Simulation summary

| crystal | space group | case | theory | result | measured |
|---|---|---|---|---|---|
| Cs2KCoC6N6 | Fm-3m, cubic | - | PET-OMat-S (machine-learned potential) | average volume per atom 24.4 Å3/atom | - |
| Pd5Zn3 | Cmmm, orthorhombic | +3% biaxial strain in the (010) plane | PET-MAD-S 1.6 (machine-learned potential) | energy difference ΔE with respect to the unstrained lattice 12.72 meV per atom; average in-plane stress (σxx + σyy)/2 (tensile > 0) 4.423 GPa | - |
| cotunnite (plumbous chloride) | Pnma, orthorhombic | +2.25% shear strain between [010] and [100] | PBEsol | computed band-gap energy 3.68 eV | unstrained PbCl2 (orthorhombic, Pnma): band gap 4.86 eV (5 K, from n=1 and n=2 excitons, assumed hydrogenic, exciton series) |
| V3Mo2Cr4 | P-3m1, trigonal | at 5 GPa | BEEF-vdW | computed band-gap energy 0.00 eV | - |
| W3Ta2TiAl2 | Pm, monoclinic | - | HSE06 | ΔHf -0.12 eV per atom | - |
| Pd2Pb3 | P63/mmc, hexagonal | - | PBEsol | ΔHf -0.20 eV per atom | - |
| AgGaCl3Br | P1, triclinic | - | DD-PBE0 | computed band-gap energy 5.89 eV | - |
| L12 Pd3Sn | Pm-3m, cubic | -1.5% biaxial strain in the (111) plane | LDA | energy difference ΔE with respect to the unstrained lattice 7.687 meV per atom; average in-plane stress (σxx + σyy)/2 (tensile > 0) -5.513 GPa | - |
| Tl2BiO5 | C2/c, monoclinic | - | TM | mean density of states in a window of roughly ±0.4 eV centred on EF 0.197 states/eV per atom | - |
| CuInCr4Se8 | F-43m | spins parallel | LDA | net spin moment 0.84 μB per atom | - |
| MnCo7 | Fm-3m | +1% biaxial strain in the (110) plane, other dimensions held | PBEsol | maximum spin magnetic moment on a single atom 2.351 μB; energy difference ΔE with respect to the unstrained lattice 2.424 meV per atom | - |
| BTe3O3F15 | P63/m, hexagonal | +1.5% biaxial strain in the (0001) plane | TPSSh | computed band-gap energy 5.78 eV | - |
| Nb3Pt2 | I4/mmm | - | HSE06 | mean density of states in a window of roughly ±0.2 eV centred on EF 0.578 states/eV per atom | - |
| In2Al3As3Sb2 | Imm2, orthorhombic | +0.5% biaxial strain in the (001) plane | PBE0 | computed Eg (direct) 1.679 eV | - |
| Ge2H12B2N2 | P21/c | - | LDA | average electron effective mass 0.72 m_0 | - |
| chalcostibite CuSbS2 | Pnma | -2.4% uniaxial strain along [010] | HSE06 | longest Sb–neighbour distance in the first coordination sphere 2.552 Å; average transverse strain 0.633 % | - |
| Ba2PbGeO6 | P4/mmm, tetragonal | - | LDA | computed band-gap energy 0.00 eV | - |
| Cr2Pt9Cu | I4/mmm, tetragonal | I4/mmm order with 67% unlike pairs | PBEsol | net spin moment 0.36 μB per atom | - |
| In4Cd3 | R-3m, rhombohedral | - | mTASK | computed band-gap energy 0.00 eV | - |
| NaAgSe | Cmme, orthorhombic | - | r²SCAN | hole effective mass (harmonic mean over directions) 1.057 m_0 | - |
| ZnTl3AsSe4 | P1, triclinic | -1% biaxial strain in the (001) plane | r²SCAN | average volume per atom 28.8 Å3/atom | - |
| ZnBr2 | P-3m1 | - | LDA | computed Eg (direct) 2.965 eV | - |
| YAg2Ga2 | I4/mmm, tetragonal | - | PBEsol | mean density of states in a window of roughly ±0.2 eV centred on EF 0.466 states/eV per atom | - |
| Y4InGaN2 | P-6m2, hexagonal | - | r²SCAN | mean density of states in a window of roughly ±0.2 eV centred on EF 0.504 states/eV per atom; VRH shear modulus G 56.00 GPa; Young's modulus E in the Hill approximation 139.9 GPa; C11 165.1 GPa; C12 54.00 GPa; C13 58.63 GPa | - |